Calculated properties

V$_{2}$AuC (space group #166) / r2SCAN / incompressibility: 202 GPa
Cr$_{5}$Te$_{2}$Se$_{6}$ (space group #12) / r2SCAN / total magnetic moment per atom: 1.08 Bohr magnetons per atom